Calculated properties

DD-RSH-CAM run on cubic ordered Mg0.75Cd0.25Te [P-43m], substitutional oxygen impurity at the tellurium site, an ordered alloy finished: nearest-neighbor O-Mg distance (charge state -2) = 1.89 Å, Δr(O) from the lattice site, q = -2 = 1.07 Å